Calculated properties

formula	space group	system	method	surface energy σ [J/m²]
Ag<sub>2</sub>SrTe<sub>2</sub>	#139	(100)-oriented surface, 8.4 Å thick film	DFT-PBEsol	0.6